Computed values

AlPdBaSi2 (space group I-4m2), La at the Ba position, 1 in every 5 substituted
functional: PBEsol
density of states within about 0.4 eV of the Fermi level: 0.247 states/eV per atom

ZrMgN2, slab model of the (001) surface, thickness ≈ 11 Å, indexed as {11-20} in the underlying hexagonal cell
functional: HSE06
electron affinity: 1.65 eV

tetra-auricupride (CuAu), (101) surface plane, 19.9 Å thin film
functional: HSE06
remark: doubtful
work function: 4.86 eV

VCo5 (space group Cmmm)
functional: PBEsol
remark: doubtful
density of states within about 0.2 eV of the Fermi level: 1.153 states/eV per atom
spin polarisation near the Fermi level: -43.15 %
largest spin moment on one atom: 1.319 μB